Task: estimate the HSE06 on r²SCAN geometries result for an O atom (neighbours Ga at 1.92 Å (which has 4 O), Zn at 1.94 Å (4 O), Ga at 2.00 Å (4 O), Ga at 2.18 Å (5 O); 2.53 Å from the defect) at interstitial H (charge 0; as H on metal; nearest metals Zn at 1.8 Å, Zn at 2.1 Å, In at 2.6 Å, Zn at 2.8 Å and In at 3.1 Å) in amorphous InGaZnO₄ quenched at 3 K/ps (remark: a learned potential made the glass; the structure isn't a minimum in HSE06; this form is never the stable one in HSE06).
Answer: ¹⁷O isotropic hyperfine coupling constant -19.4 MHz, ¹⁷O HFC tensor principal value of least magnitude -9.7 MHz, ¹⁷O HFC tensor principal value of intermediate magnitude -9.8 MHz and ¹⁷O HFC tensor principal value of greatest magnitude -38.7 MHz